DFT results

PBEsol gives a (100)-cut slab of NbTa6 (~10 Å thick ({210} of the parent cubic lattice), outermost Ta replaced by Hf) a calculated E_gap of 0.00 eV.
mTASK gives Al4PdSi (11-20) [R-3m, rhombohedral] (4.2 Å thick film) a vacuum work function of 4.29 eV.
SOGGA gives a neutral Rh-on-Pd antisite in RhPd2In4 [I4/mmm] (28-atom cell) a N(E) within ~0.4 eV of E_F of 0.491 states/eV per atom.
PBEsol gives Sn2ZnTm (101) [P4/nmm, tetragonal] (4.0 Å thick film) a N(E) within ~0.2 eV of E_F of 2.385 states/eV per atom, a spin polarization near E_F of -83.24 % and a maximum spin magnetic moment on a single atom of 1.237 Bohr magnetons.
r2SCAN predicts that AlBi2ScO6 [P21/c, monoclinic] has an E_f of -2.38 eV/atom.
optPBE-vdW predicts that GaAu2La2 [P4/mbm, tetragonal] has a N(E) within ~0.4 eV of E_F of 0.746 states/eV per atom.
HSE06+D3(BJ) predicts that Cl substituting for Se (site 1 of 2) in Sn3S4Se2 [P3m1] (1 in 14) has a calculated widest band gap in the vicinity of the Fermi level of 1.424 eV and a calculated E_LUMO − E_HOMO of 0.000 eV.
TM predicts that a neutral O interstitial in IrAg2CuAl4 [P3m1] (32-atom cell, from the pure elements) (remark: doubtful: it includes the strain energy of another functional's geometry) has a formation enthalpy of -2.22 eV.